Calculated properties

Formula & Space group & Case & Theory & Remark & E$_{surf}$ [J m⁻²] & lab value \\
\hline
SiO2 & C2221 & (110) surface, 4.4 Å film & rigid-ion Morse (force field) & - & 1.3 & SiO2 (amorphous): mean surface energy = 0.259 J/m² (296 K, heat of solution) \\
(010) TiTaAl$_{4}$ surface & Amm2, #38 & 5.8 Å film & DFT (LDA) & - & 2.0 & - \\
CsRbH2 & R-3m & (11-20) surface, 8.8 Å film & PET-OMAD-S+D3(BJ) (machine-learned potential) & - & 0.4 & - \\
YVRu2 & P4/mmm & (110) surface, 6.5 Å film & DFT-PBE & doubtful: it includes the strain energy of another functional's geometry & 1.5 & - \\
(11$\bar{2}$0) ordered AlP$_{0.5}$As$_{0.5}$ surface & R3m, #160 & 17.9 Å film & PET-OMat-S (machine-learned potential) & - & 0.8 & - \\
(11$\bar{2}$0) NiAs-type nickel(II) sulfide surface & - & 3.4 Å film & DFT-PBEsol & - & 0.3 & - \\
α-B & R-3m & (0001) surface, 8.3 Å film & TPSS & doubtful: it includes the strain energy of another functional's geometry & 3.6 & - \\
(110) CuTlSe$_{2}$ surface & I$\bar{4}$2d, #122 & 4.1 Å film & CHGNet 0.3.0 (machine-learned potential) & - & 0.1 & - \\
(101) Ni$_{2}$TlS$_{2}$ surface & I4/mmm, #139 & 10.7 Å film & DFT (LDA) & doubtful: it includes the strain energy of another functional's geometry & 0.6 & - \\
(100) D022 titanium trialuminide surface & - & 9.6 Å film & DFT (LDA) & doubtful: it includes the strain energy of another functional's geometry & 2.1 & - \\
(010) Nb$_{2}$SnS surface & Imm2, #44 & 7.1 Å film & DFT-PBEsol & - & 1.8 & - \\
(11$\bar{2}$0) ordered Sc$_{0.5}$In$_{0.5}$N surface & P3m1, #156 & 8.9 Å film & r²SCAN+D3(BJ)-ATM & - & 1.8 & - \\
(010) ZrTiNbN$_{3}$ surface & Imm2, #44 & 4.4 Å film & DFT-PBEsol & - & 1.5 & - \\
(010) ordered Mg$_{0.5}$Zn$_{0.5}$O surface & C2/m, #12 & 7.5 Å film & rigid-ion Morse (force field) & - & 2.0 & - \\
Ba2Sb & I4/mmm & (100) surface, 7.9 Å film & PET-OMAD-S (machine-learned potential) & - & 0.3 & - \\
(11$\bar{2}$0) ordered Cd$_{0.5}$Hg$_{0.5}$S$_{0.5}$Te$_{0.5}$ surface & P3m1, #156 & 4.4 Å film & r²SCAN+D3(BJ) & doubtful: it includes the strain energy of another functional's geometry & 0.2 & - \\
VO2(B) & C2/m & (001) surface, 12.3 Å film & DFT-PBE & - & 0.4 & - \\
(10$\bar{1}$0) wurtzite lithium bromide surface & - & 14.3 Å film & DFT-PBEsol & - & 0.2 & - \\
(11$\bar{2}$0) KScSTe surface & R3m, #160 & 8.1 Å film & DFT-PBE & - & 0.3 & - \\
(001) Pd$_{2}$Ni$_{3}$ surface & Immm, #71 & 13.3 Å film & MEAM (force field) & - & 1.8 & - \\
(11$\bar{2}$0) AgCd surface & P$\bar{6}$m2, #187 & 9.0 Å film & PET-MAD-S 1.6 (machine-learned potential) & - & 0.8 & - \\
(11$\bar{2}$0) Ba$_{2}$CaF$_{6}$ surface & P$\bar{3}$m1, #164 & 8.5 Å film & WC & doubtful: it includes the strain energy of another functional's geometry & 0.4 & - \\
(001) rock-salt gallium nitride surface & Fm$\bar{3}$m, #225 & 8.5 Å film & r²SCAN+D3(BJ) & doubtful: it includes the strain energy of another functional's geometry & 1.5 & - \\
AgCu2 & P-3m1 & (11-20) surface, 6.7 Å film & DFT-PBEsol & - & 1.4 & - \\
(001) NiFe surface & C2/m, #12 & 4.3 Å film & MACE-MPA-0 (machine-learned potential) & - & 2.3 & - \\
(001) γ-TiCu surface & P4/nmm, #129 & 11.8 Å film & DFT-PBE & - & 2.5 & - \\
C54 TiSi2 & Fddd & (001) surface, 8.6 Å film & DFT-PBE & - & 1.9 & - \\
(11$\bar{2}$0) ordered ZnS$_{0.5}$Se$_{0.5}$ surface & P3m1, #156 & 9.9 Å film & DFT-r2SCAN & - & 0.4 & - \\
(0001) ilmenite magnesium metastannate surface & - & 4.6 Å film & rigid-ion Morse (force field) & - & 0.9 & - \\
(11$\bar{2}$0) ordered Sc$_{0.75}$Al$_{0.25}$N surface & R$\bar{3}$m, #166 & 4.7 Å film & rev-vdW-DF2 & doubtful: it includes the strain energy of another functional's geometry & 3.2 & - \\
(111) fcc ruthenium surface & - & 8.7 Å film & DFT-PBEsol & - & 2.9 & - \\
(110) cesium iodide surface & Fm$\bar{3}$m, #225 & 5.4 Å film & DFT (LDA) & doubtful: it includes the strain energy of another functional's geometry & 0.2 & - \\